Computed values

[r²SCAN+rVV10] TlDySe₂ [No. 166]: incompressibility = 47 GPa
[r²SCAN+rVV10] HgInAsSe [R3m]: volume = 28.5 Å^3/atom
[r2SCAN] La3Cr2N6 [I4/mmm]: volume = 13.5 Å^3/atom
[the study of a defect (r²SCAN, against HSE06's band edges, with one trapped carrier's self-interaction removed)] Be₃SeS₂ [No. 36], phosphorus incorporated on the sulfur sublattice (P_S): E_form (mid-gap Fermi level, growth conditions favoring the defect) = 0.37 eV
[r²SCAN+U] Mg2MnGeO6 [R3]: volume = 9.7 Å^3/atom
[BEEF-vdW, on RPBE's structures] Ti2CN [I41/amd], (100) surface: BEEF-vdW hydrogen adsorption energy E_ads = 0.09 eV
[r2SCAN] monoclinic NbO(PO4) [P21/c]: calculated E_gap = 3.09 eV
[r2SCAN] Tc₃Co [No. 59]: formation enthalpy = 0.01 eV per atom
[r2SCAN] Ru₂ZnSn(112̄0) surface [No. 194] (remark: on (11−20), O next to Sn and Zn, H to Ru): dissociative chemisorption energy of H₂O with fragments on neighbouring sites at the r²SCAN level = -0.97 eV
[r²SCAN+rVV10] In8CAs7S31F [P1]: volume = 24.9 Å^3/atom
[r2SCAN] Ti₄As₃(6 1 1) surface [No. 220]: E_surf = 1.35 J/m^2
[r2SCAN] TaMnFeSi [No. 216]: volume = 12.2 Å^3/atom
[r²SCAN, with the LDA for the positron] silver subfluoride (Ag2F) [P-3m1]: lifetime of delocalized positrons in the perfect lattice = 134 ps
[r2SCAN] KLa₆Hf₁₀Se₆S₂₀ [No. 12]: formation enthalpy = -2.01 eV per atom
[r2SCAN] Zr2Re3Os [R-3], (10-14) surface: work function φ = 4.29 eV
[r2SCAN] La₂Ni₃ [No. 14], no spin: density = 7.94 g cm⁻³, cohesion energy = 4.63 eV per atom, DOS at the Fermi level = 0.855 per eV per atom
[r2SCAN] NiCoO₂ [No. 166]: calculated smallest valence-to-conduction band separation at the same k-point = 1.40 eV
[r²SCAN+rVV10] In₂GaAlP₄ [No. 82]: density = 4.12 g cm⁻³, formation energy with respect to competing phases = 6 meV/atom, cohesion energy = 3.76 eV per atom
[r²SCAN+rVV10] TlSe2 [I4/mcm] (remark: with spin-orbit coupling): formation energy with respect to competing phases = 45 meV/atom
[r2SCAN] Be₂AsN₃(1 0 0) surface [No. 36]: E_surf = 1.57 J/m^2
[r²SCAN, against HSE06's band edges] clinopyroxene MgGeO3 [C2/c], interstitial H: E_C − E_D = 0.64 eV, depth of the defect's deepest level from the nearer band edge = 0.64 eV, H⁺ interstitial formation energy at the top of the valence band (chemical potential from H₂ gas) = -2.08 eV
[r2SCAN] Ni₃Ir₄Zn [No. 187]: volume = 13.0 Å^3/atom
[r2SCAN] CoPdPt [No. 164]: incompressibility = 210 GPa
[r²SCAN+U+rVV10] CuV2F12 [P-1]: density = 3.67 g cm⁻³, formation energy with respect to competing phases = -16 meV/atom
[r2SCAN] CuTa₂S₄ [No. 31]: formation enthalpy = -1.09 eV per atom
[r²SCAN+rVV10] LiAs5O12 [Pm]: modulus of rigidity (G) = 51 GPa, Young's modulus E = 128 GPa
[r2SCAN] Mg₄Pd₁₂B [No. 229]: density = 9.11 g cm⁻³, formation energy with respect to competing phases = 11 meV/atom, cohesion energy = 4.18 eV per atom, DOS at the Fermi level = 0.69 per eV per atom
[HSE06] Cs₂LiMgAsTe [No. 11]: calculated smallest valence-to-conduction band separation at the same k-point = 2.24 eV, calculated energy gap including spin-orbit interaction = 2.04 eV
[r2SCAN] KNb2PS2 [P63/mmc]: total magnetic moment per atom = 0.00 Bohr magnetons per atom
[r2SCAN] β-Ag₂Te [No. 14]: density = 8.24 g cm⁻³, formation energy with respect to competing phases = 9 meV/atom, cohesion energy = 2.76 eV per atom, DOS at the Fermi level = 0.01 per eV per atom; vs expt.: density 8.5 g/cm³ (hessite), cohesive energy 2.82 eV per atom (heats of formation)
[r²SCAN+rVV10] Ra(NO₃)₂(0 1 1) surface [No. 2]: ionisation energy = 7.19 eV
[r²SCAN+rVV10] NaLiMgGeSe₄(1 2 1) surface [No. 82]: E_surf = 0.56 J/m^2